Q: What does r2SCAN give for Re substituting for Mo at the Σ3 (111)[1-10] symmetric tilt grain boundary in bcc Mo (uniaxial tensile strain along the GB normal at 0 K with fixed transverse dimensions, one rhenium atom per 0.17 nm² of GB, bicrystal of 30 sites, 4.5 Å wide at its narrowest, 14 Å between GBs, strain measured from the undoped bicrystal's length)?
A: The distance between the Mo-Mo neighbours that the load stretches most (at the highest stress) is 3.69 Å, the radius of the largest void, to the nearest nucleus (at the highest stress) is 2.5 Å and the largest lateral slip between neighbouring atoms (at the highest stress) is 0.0 Å.